First-principles data

Calculations on ordered MgS0.5Se0.5 (P-4m2) (+1% biaxial strain in the (100) plane) with DFT (PBEsol) yield an energy relative to the unstrained structure of 1.230 meV/atom and an average in-plane normal stress (+ tensile, − compressive) of 0.834 GPa.
Calculations on AuSnSb2 (Cmmm) with DFT-LDA yield a compression modulus of 77 GPa.
With DFT (PBEsol), we obtain for AgLa2 (P4/mmm) an in-plane ρ0 × λ (⊥ c) of 10.37 10⁻¹⁶ Ω m², a ρλ along the c-axis of 20.27 10⁻¹⁶ Ω m², a Poisson's ratio νH in the Hill approximation of 0.325, a longitudinal sound velocity vl (polycrystalline) of 2.787 km s⁻¹, an isotropic aggregate VS of 1.420 km s⁻¹ and a θD from the mean sound velocity of 154.4 K.
With HSE06 hybrid DFT, we obtain for Ag2ZnSnS4 (I-42m) (+1% biaxial strain in the (001) plane) an out-of-plane strain ε⊥ for the (001) orientation of -1.214 %.
Calculations on In4BAs3Sb2 (R3m) with BLYP yield a density of states N(E) averaged over approximately EF ± 0.2 eV of 0.080 states/eV per atom.
With DFT (PBEsol), we obtain for Ta3MoV2C6 (P4mm) a calculated energy gap of 0.00 eV.
Calculations on BaCu3O4 (Cmmm) with r2SCAN+rVV10 yield a net spin moment of 0.12 μ_B/atom.
With DFT (PBEsol), we obtain for Ta5ZrCN2 (P3m1) a volume per atom of 13.7 Å³/atom.
Calculations on YSeF (P63mc) with DD-r2SCANH yield a calculated direct band gap of 4.484 eV.
With PET-OMat-S (machine-learned potential), we obtain for Rh2CuAl9 (P-3m1) a G_VRH of 36.36 GPa, an E_VRH of 98.58 GPa, an elastic modulus C11 of 161.4 GPa, an elastic modulus C12 of 89.36 GPa, an elastic modulus C13 of 92.83 GPa and an elastic modulus C33 of 152.4 GPa.
With PET-OMat-S (machine-learned potential), we obtain for Cu8Ga (I4/mmm) (on the lattice of Pd8Ga) a lowest optical-branch frequency at the BZ center (negative for an imaginary mode) of 70.38 cm-1.
With DFT (PBEsol), we obtain for Au2Ga2TeSe3 (C2) a volume per atom of 25.1 Å³/atom.
With optB86b-vdW, we obtain for V3MoS5Se3 (P3m1) a net spin moment of 0.20 μ_B/atom.
Calculations on ScGa2AlO6 (R-3) with r2SCAN meta-GGA (remark: without LO-TO splitting) yield a highest Γ-point phonon frequency of 704 cm-1.
With HSE06 hybrid DFT, we obtain for L10 NiPt (P4/mmm) a volume per atom of 13.6 Å³/atom.
Calculations on TaCrSiC3 (P3m1) (on the lattice of TaMoSiC3) with PBEsol+DMFT yield a largest long-lived d-shell local moment in the paramagnetic state of 1.873 Bohr magnetons and a maximum equal-time d-shell moment of 2.514 Bohr magnetons.